{"compound": "glassy 76.2SnO₂·10.5In₂O₃·13.3WO₃", "method": "r2SCAN with HSE06's shift", "remark": "a learned potential made the glass", "computed Tauc gap [eV]": 2.90, "refractive index at 633 nm": 2.071}
{"compound": "glassy 48.8La₂O₃·45ZrO₂·6.2Al₂O₃", "method": "r2SCAN with HSE06's shift", "remark": "a learned potential made the glass", "computed Tauc gap [eV]": 5.16, "refractive index at 633 nm": 2.059}
{"compound": "amorphous Y40Zr31Ta29 oxide", "method": "r2SCAN with HSE06's shift", "remark": "a learned potential made the glass", "computed Tauc gap [eV]": 5.00, "refractive index at 633 nm": 2.098}
{"compound": "amorphous Hf48Sc23Al19La10 oxide", "method": "r2SCAN with HSE06's shift", "remark": "a learned potential made the glass", "computed Tauc gap [eV]": 5.50, "refractive index at 633 nm": 2.001}
{"compound": "amorphous Al51Ba39Hf10 oxynitride with 28% N", "method": "r2SCAN with HSE06's shift", "remark": "a learned potential made the glass", "computed Tauc gap [eV]": 3.73, "refractive index at 633 nm": 1.899}
{"compound": "glassy 17Al₂O₃·29.2PbO·53.8TeO₂", "method": "r2SCAN with HSE06's shift", "remark": "a learned potential made the glass", "computed Tauc gap [eV]": 3.76, "refractive index at 633 nm": 2.063}
{"compound": "glassy Ga₈Ge₂₂Sb₁₆Se₅₄", "method": "r2SCAN with HSE06's shift", "remark": "a learned potential made the glass; this method failed a lab check: Tauc gap, between like materials", "computed Tauc gap [eV]": 1.12}
{"compound": "glassy Ge₁₉Te₅Se₇₆", "method": "r2SCAN with HSE06's shift", "remark": "a learned potential made the glass; this method failed a lab check: Tauc gap, between like materials", "computed Tauc gap [eV]": 1.59}
{"compound": "glassy 28.2B₂O₃·53.8SiO₂·17.9ZrO₂", "method": "r2SCAN with HSE06's shift", "remark": "a learned potential made the glass", "computed Tauc gap [eV]": 6.26, "refractive index at 633 nm": 1.578}
{"compound": "glassy (HfO₂)₀.₈₈₃(Y₂O₃)₀.₁₁₇", "method": "r2SCAN with HSE06's shift", "remark": "a learned potential made the glass", "computed Tauc gap [eV]": 5.47, "refractive index at 633 nm": 2.068}
{"compound": "amorphous Ge50Se24Te17S9", "method": "r2SCAN with HSE06's shift", "remark": "a learned potential made the glass; this method failed a lab check: Tauc gap, between like materials", "computed Tauc gap [eV]": 0.620}
{"compound": "amorphous Al80Si20 oxynitride with 18% N", "method": "r2SCAN with HSE06's shift", "remark": "a learned potential made the glass", "computed Tauc gap [eV]": 5.20, "refractive index at 633 nm": 1.736}